trigonal SrZnO₂ (P3₁21), neutral strontium vacancy (V_Sr), pure-element reservoirs, 36-atom supercell / HSE06 (remark: doubtful: it includes the strain energy of another functional's geometry) / ΔEf: 9.0 eV
monoclinic Sc₄HfTiO₁₀ (Cm), neutral scandium vacancy (V_Sc) (site 3 of 4), pure-element reservoirs, 48-atom supercell / PBEsol / ΔEf: 14.3 eV